Calculated properties

Calculations on HfTa3CN3 [Pm-3m] (fixed HfZr3CN3 cell) with GGA-PBEsol yield an electronic DOS in a window of about ±0.2 eV centered on the Fermi energy of 0.440 states/eV per atom. Calculations on ZrTi2O [Imma] with SevenNet-l3i5 (machine-learned potential) (remark: doubtful: the cells may differ in a second way, such as a distortion that only some of them made, so their differences needn't come from the stated change) yield a bulk elastic modulus of 104 GPa. Calculations on FeGa2Si [P63/mmc] with WC yield an electronic DOS in a window of about ±0.2 eV centered on the Fermi energy of 0.414 states/eV per atom. Calculations on KNaCd2Bi2 [P4mm] with r²SCAN yield an average volume per atom of 32 Å³ per atom.